DFT results

NOScV [R3m], (11$\bar{2}$0) face, 7.5 Å thick film | PET-OMAD-S (machine-learned potential) | surface formation energy 2.0 J m⁻²
BN$_2$Sb [P$\bar{3}$m1], neutral N-site vacancy (next to 3 B), simulation box of 32 atoms | rev-vdW-DF2 (remark: doubtful: the moment doesn't fit the electron count, so bands are partly filled on this k-mesh) | total magnetization of the cell 0.500 Bohr magnetons | largest on-site spin moment 0.070 Bohr magnetons